According to HSE06 hybrid DFT, an As dangling bond (backed by one As, one Ga and one In) with added Cl near the interface of Al2O3 on As-terminated In0.5Ga0.5As(001) (in In0.5Ga0.5As, 1.3 Å from the lower As-terminated In0.5Ga0.5As(001)/Al2O3 interface (no. 2)) (remark: one site in one model; the passivant doesn't stay bonded at the defect; the defect moves or rebonds away from this site; this method missed its lab check) has an isotropic 75As hyperfine splitting constant of the atom bearing the most spin density, in the -1 charge state of 78.7 MHz.